Simulation summary

- β-Si₃N₄ (P6₃/m), Rhᵢ, charge +2, spin 1/2, about Ci symmetry, nucleus: Si with 4 N at 1.72 to 1.76 Å, 3.5 Å from the atom with the most spin, mean of 2 alike: PBEsol on HSE06 geometries (remark: the isotropic part lacks core polarization) isotropic ²⁹Si hyperfine coupling a 3.20 MHz, axial ²⁹Si hyperfine coupling b (A∥ = a + 2b) -0.36 MHz
- 4H-SiC, O_C-Ti_Si, 4H polytype, charge +1, spin 1/2, on the hexagonal site of C and the quasi-cubic site of Si, about Cs symmetry, nucleus: Si with 4 C at 1.85 to 1.91 Å, 3.23 Å from the atom with the most spin, mean of 2 alike: HSE06 (remark: the isotropic part lacks core polarization) isotropic ²⁹Si hyperfine coupling a -12.3 MHz, axial ²⁹Si hyperfine coupling b (A∥ = a + 2b) -0.69 MHz
- sinoite (Si₂N₂O), Al_Si-Al_Si, charge +1, spin 3/2, about C1 symmetry, nucleus: Si with 1 O at 1.61 Å and 3 N at 1.70 to 1.77 Å, 3.51 Å from the atom with the most spin: DD-PBE0 on HSE06 geometries (remark: the isotropic part lacks core polarization) isotropic ²⁹Si hyperfine coupling a 9.35 MHz, axial ²⁹Si hyperfine coupling b (A∥ = a + 2b) -0.15 MHz
- Si, Zn_Si-Coᵢ, charge 0, spin 1/2, about Cs symmetry, nucleus: Si with 3 Si at 2.33 to 2.35 Å, 1 Co at 2.59 Å and 1 Zn at 2.60 Å, 2.59 Å from the atom with the most spin: DD-PBE0 on HSE06 geometries (remark: the ground state is unsure; may be spin-contaminated; the isotropic part lacks core polarization) isotropic ²⁹Si hyperfine coupling a 25.5 MHz, axial ²⁹Si hyperfine coupling b (A∥ = a + 2b) 20.2 MHz